DFT results

Within DFT-PBEsol, Ru5Cu2Al3 (P2/m) (P = 15 GPa) is found to have a V/N of 12.2 Å³ per atom.